Crystal	Functional	Distance to the nearest Ru atom (at its lowest site) [Å]	Height above the clean surface's outermost atom (at its lowest site) [Å]	Bader charge (at its lowest site) [e]	Magnitude of its Hirshfeld spin moment (at its lowest site) [μB]
isolated platinum adatom on the (0001) surface of ruthenium subjected to 3% tensile biaxial strain	r2SCAN+rVV10	2.50	1.76	-0.44	0.02